Calculated properties

We ran DFT-PBEsol on orthorhombic Nb-Fe-Ir-Ni compound NbFeIrNi [Pmmm, orthorhombic] (-4.5% biaxial strain in the (001) plane) and found that its average volume per atom is 12 Å3/atom.
When cubic Ni-Al compound NiAl [P2_13, cubic] is calculated with PET-OMAD-S (machine-learned potential), the bulk elastic modulus is 153 GPa. In experiments on NiAl (Pm-3m), the bulk modulus is 166 GPa.